Simulation summary

formula & space group & system & functional & remark & spin density integrated over the atom's Voronoi cell [electrons] \\
\hline
monoclinic HfO2 & P21/c & Mg on Hf's site next to N on O's site, charge 0, spin 1/2, on the O site with 3 Hf at a mean 2.08 Å, about C1 symmetry, nucleus: Hf with 6 O at 2.09 to 2.19 Å and 1 N at 2.21 Å, 2.21 Å from the atom with the most spin & r²SCAN on HSE06 geometries & - & -0.008 \\
4H-SiC & - & Pd(Si), 4H polytype, charge +1, spin 1/2, on the hexagonal site of Si, about C3v symmetry, nucleus: Si with 4 C at 1.88 to 1.89 Å, 4.63 Å from the atom with the most spin, mean of 3 alike & r²SCAN on HSE06 geometries & - & 0.004 \\
Si & - & Co(i), charge 0, spin 1/2, about D3d symmetry, nucleus: Si with 4 Si at 2.36 Å, 5.9 Å from the atom with the most spin, mean of 12 alike & r²SCAN on HSE06 geometries & not HSE06's ground state & -0.003 \\